r²SCAN+rVV10 gives an ultrathin sheet of SnTiZrS₆ an electron affinity of 5.7 eV.

HSE06@PBE predicts that an ultrathin sheet of ordered Hf₀.₅Zr₀.₅Si₀.₅Ge₀.₅Te₄ (uniaxially strained by -1% along a shortest lattice vector) has an electron affinity of 3.6 eV.

r2SCAN gives a sheet of BiCl3 an electron affinity of 4.2 eV.

LDA predicts that a sheet of LiCuBr2 (+0.5% uniaxial strain in its plane, at right angles to a shortest lattice vector) (remark: doubtful: the reference from which the result counts may be unsound) has an electron affinity of 3.2 eV.

r2SCAN gives an ultrathin sheet of GeSb₂Se₄ (uniaxial strain of -2% in the sheet plane, transverse to the shortest primitive vector) (remark: doubtful) an electron affinity of 4.6 eV.

PBE predicts that an ultrathin sheet of scandium(III) telluride has an electron affinity of 4.7 eV.

PBEsol gives an ultrathin sheet of ordered W₀.₅Mo₀.₅Se₂ (+3% in-plane biaxial strain) an electron affinity of 4.1 eV.

PBE predicts that an ultrathin sheet of InYTe₂Cl₂ (+4.8% in-plane biaxial strain) (remark: doubtful) has an electron affinity of 4.1 eV.

PW91 gives an ultrathin sheet of GeSSe (+3% in-plane biaxial strain) (remark: doubtful) an electron affinity of 6.1 eV.

r2SCAN predicts that an ultrathin sheet of MoSSe (remark: doubtful) has an electron affinity of 3.9 eV.

LAK predicts that a sheet of SnGeSSe (remark: doubtful) has an electron affinity of 3.3 eV.

PBE0@PBE gives an ultrathin sheet of BiSb₃Te₆ an electron affinity of 4.0 eV.

PBE gives an ultrathin sheet of indium monoselenide an electron affinity of 4.5 eV.

PBEsol predicts that an ultrathin sheet of AsSb₃Se₃Te₃ (remark: doubtful) has an electron affinity of 4.8 eV.

PBEsol predicts that a sheet of SnPtS4 has an electron affinity of 4.9 eV.

LAK gives an ultrathin sheet of molybdenum disulphide (+1% in-plane biaxial strain) an electron affinity of 4.4 eV.

PBE predicts that an ultrathin sheet of ZnSnSSe (uniaxial strain of +2% in the sheet plane, transverse to the shortest primitive vector) (remark: doubtful: it relaxed to a cell whose proportions differ from the given one's by over 8%) has an electron affinity of 4.5 eV.

PBE gives an ultrathin sheet of La₂SSe₂ an electron affinity of 4.6 eV.

HSE06 predicts that an ultrathin sheet of SbBiSeTe₂ (remark: doubtful) has an electron affinity of 4.3 eV.

PBE gives an ultrathin sheet of BiSbTe₃ (+1.5% in-plane biaxial strain) an electron affinity of 4.5 eV.

PBEsol+D3(BJ) gives an ultrathin sheet of ordered In₀.₅Ga₀.₅S (using the InGaSe₂ cell parameters) (remark: doubtful) an electron affinity of 4.6 eV.

r2SCAN gives an ultrathin sheet of ordered MoSe₀.₅Te₁.₅ (uniaxially strained by +0.5% along a shortest lattice vector) (remark: doubtful) an electron affinity of 4.1 eV.

PBEsol gives an ultrathin sheet of ordered BiSbSe₀.₅S₁.₅Te (remark: doubtful) an electron affinity of 4.7 eV.

WC predicts that an ultrathin sheet of arsenic(III) iodide has an electron affinity of 3.9 eV.

PBEsol gives a sheet of HfSSe (+1.6% biaxial strain in its plane) an electron affinity of 5.2 eV.

r²SCAN+rVV10 gives an ultrathin sheet of ordered HfNCl₀.₅Br₀.₅ (remark: doubtful) an electron affinity of 4.1 eV.

PBE predicts that an ultrathin sheet of tungsten disulphide (uniaxial Δa/a_0 = +4.5% at fixed transverse dimensions, with a the shortest lattice vector) has an electron affinity of 4.3 eV.

PW91 gives an ultrathin sheet of CdSnO₂ (remark: doubtful) an electron affinity of 2.1 eV.

PBE gives an ultrathin sheet of thallium gallium sulfide (remark: doubtful) an electron affinity of 4.3 eV.

r2SCAN predicts that an ultrathin sheet of SnZrS₄ has an electron affinity of 6.3 eV.

SCAN gives a sheet of PtTe2 an electron affinity of 4.0 eV.

PBE predicts that an ultrathin sheet of ordered Bi₂Se₀.₅Te₂.₅ (uniaxial strain of +2.4% in the sheet plane, transverse to the shortest primitive vector) has an electron affinity of 4.6 eV.